Computed values

We ran r2SCAN+rVV10 on Sr<sub>2</sub>CaSb<sub>2</sub> [Ibam, #72] and found that its calculated band gap is 1.5 eV.
We ran r2SCAN+rVV10 on the Th<sub>4</sub>OsBi<sub>3</sub>(010) surface [P2/c, #13] and found that its work function is 3.9 eV.
We ran r2SCAN+rVV10 on CaB<sub>2</sub>C<sub>6</sub> [Cccm, #66] and found that its formation energy is -0.2 eV per atom.
We ran r2SCAN+U on BaCo<sub>2</sub>(PO<sub>4</sub>)<sub>2</sub>·H<sub>2</sub>O [C2, #5] and found that its calculated band gap is 3.8 eV.
When Zn3MnSe4 [P-43m] is calculated with r2SCAN meta-GGA, the volume is 23 Å³ per atom.
When BaSr3O4 [Pm-3m] is calculated with Boltzmann equation in r2SCAN, the share of the lattice thermal conductivity that is tunnelling between modes in r2SCAN at 300 K is 7.61 %, the ratio of the best direction's lattice thermal conductivity to the worst's at 300 K by the Boltzmann equation in r2SCAN is 1.00, the lattice thermal conductivity in its worst direction at 300 K by the Boltzmann equation in r2SCAN is 4.01 W/(m K), the mean width of the phonons, as a share of their frequency, in r2SCAN at 300 K is 5.7 % and the mean lattice thermal conductivity at 300 K by the Boltzmann equation in r2SCAN is 4.01 W/(m K).
When the Ca<sub>3</sub>In<sub>2</sub>O<sub>6</sub>(010) surface [Pbam, #55] is calculated with r2SCAN meta-GGA, the ionization potential is 5.8 eV.
When TiCrC<sub>2</sub> [R-3m, #166] is calculated with GGA-PBEsol, the density is 5.76 g/cm³, the energy above competing phases is 112 meV/atom and the states at Fermi level is 0.45 per eV per atom.
We ran r2SCAN meta-GGA on Sc<sub>2</sub>RuIr [Fm-3m, #225] and found that its net magnetic moment is 0.0 μB per atom.
When La<sub>2</sub>Ti<sub>2</sub>O<sub>7</sub> [Cmc2<sub>1</sub>, #36] is calculated with r2SCAN+rVV10, the formation energy is -3.7 eV per atom.
When Ca<sub>2</sub>PCl [R-3m, #166] is calculated with r2SCAN meta-GGA, the shear modulus is 24.1 GPa and the Young's modulus is 59.9 GPa.
We ran HSE06 hybrid DFT on LuZn<sub>3</sub>N<sub>3</sub> [P6<sub>3</sub>/mmc, #194] and found that its calculated least direct gap is 1.66 eV, its calculated band gap with spin-orbit coupling is 1.65 eV, its density is 8.11 g/cm³ and its energy above competing phases is 13 meV/atom.
When GaAlN<sub>2</sub> [P3m1, #156] is calculated with r2SCAN meta-GGA, the lattice thermal conductivity along a at 300 K by the Boltzmann equation in r2SCAN is 213.36 W/(m K), the lattice thermal conductivity along b at 300 K by the Boltzmann equation in r2SCAN is 213.36 W/(m K), the lattice thermal conductivity along c at 300 K by the Boltzmann equation in r2SCAN is 133.16 W/(m K), the free path beyond which half of the heat is carried at 300 K by the Boltzmann equation in r2SCAN is 529.3 nm, the mean lattice thermal conductivity with one isotope of each element at 300 K by the Boltzmann equation in r2SCAN is 200.08 W/(m K) and the share of the heat-carrying phonons' scattering that is by four-phonon collisions at 300 K by the Boltzmann equation in r2SCAN is 3.0 %.
We ran r2SCAN meta-GGA on the (001) surface of Sc4GaTe [Pnma] and found that its work function is 3.3 eV.
When Sr<sub>4</sub>Se<sub>3</sub> [Pm-3m, #221] is calculated with r2SCAN meta-GGA, the formation energy is -2.0 eV per atom.
We ran GGA-PBEsol on AlNb<sub>3</sub>N<sub>4</sub> [Pm-3m, #221] and found that its density is 7.34 g/cm³, its energy above competing phases is 363 meV/atom and its states at Fermi level is 0.50 per eV per atom.
When NbAs [Pnma, #62] is calculated with r2SCAN meta-GGA, the density is 7.71 g/cm³, the energy above competing phases is 68 meV/atom and the states at Fermi level is 0.36 per eV per atom. Measurements on NbAs (tetragonal, I41md) find a density of 7.93 g/cm³.
We ran DD-r2SCANH on Na<sub>2</sub>CN<sub>2</sub> [I4/mmm, #139] and found that its calculated band gap is 6.1 eV.
We ran r2SCAN meta-GGA on CePtGa<sub>4</sub> [Cmcm, #63] (remark: the magnetic order is undecided) and found that its net magnetic moment is 0.0 μB per atom.
When Mg<sub>5</sub>Rh<sub>6</sub>Ge [Immm, #71] is calculated with r2SCAN meta-GGA, the phonon-limited resistivity at 300 K along the best direction in r2SCAN, with any correction for spin-orbit coupling is 6.30 μΩ cm.
We ran r2SCAN meta-GGA on YMoB4 [Pbam] and found that its density is 5.96 g/cm³, its energy above competing phases is -41 meV/atom and its cohesive energy is 6.43 eV/atom.
We ran r2SCAN meta-GGA on the AgBiO<sub>3</sub>(0001) surface [R-3, #148] and found that its work function is 6.2 eV.
When Sr<sub>2</sub>CuN<sub>2</sub> [I4/mmm, #139] is calculated with r2SCAN meta-GGA, the calculated band gap is 0.0 eV.
We ran strained cells' levels (r2SCAN, without spin-orbit coupling) on Mg<sub>3</sub>CdTe<sub>4</sub> [P-4m2, #115] and found that its electrons' deformation potential is 3.7 eV.
When InAsSe [Pnma, #62] is calculated with G₀W₀@r2SCAN (with r2SCAN's spin-orbit coupling added), the calculated excess of the least direct gap over the band gap by G0W0 with spin-orbit coupling is 0.00 eV.
When the CaTiAs<sub>2</sub>(10-14) surface [R-3m, #166] is calculated with r2SCAN meta-GGA, the surface energy is 0.6 J/m².
We ran Ziman's formula (on r2SCAN's electron-phonon coupling, with PBEsol's spin-orbit correction) on Zr<sub>6</sub>ZnSn [Pm-3, #200] and found that its rise of the phonon-limited resistivity with temperature at 300 K in r2SCAN, with any correction for spin-orbit coupling is 0.354 % per K.
We ran r2SCAN, from the Fermi surface on YZr<sub>4</sub>N<sub>4</sub> [I4/m, #87] and found that its mean plasma frequency is 4.07 eV.
We ran Boltzmann equation in PBEsol on In<sub>2</sub>BiAs [I-42d, #122] (temperature: 300) (remark: without scattering by electrons) and found that its mean lattice thermal conductivity at 300 K by the Boltzmann equation in PBEsol is 3.60 W/(m K), its lattice thermal conductivity in its worst direction at 300 K by the Boltzmann equation in PBEsol is 3.58 W/(m K) and its ratio of the best direction's lattice thermal conductivity to the worst's at 300 K by the Boltzmann equation in PBEsol is 1.01.
We ran r2SCAN meta-GGA on Mg<sub>6</sub>GeO<sub>8</sub> [Fm-3m, #225] and found that its density is 3.90 g/cm³, its energy above competing phases is 11 meV/atom and its cohesive energy is 5.23 eV/atom.
When LiScSeS [R3m, #160] is calculated with r2SCAN meta-GGA, the calculated least direct gap is 2.43 eV.
When GeMoO<sub>4</sub> [I4<sub>1</sub>md, #109] is calculated with time-dependent r2SCAN, the main peak of electron energy loss by TDDFT is 26.2 eV.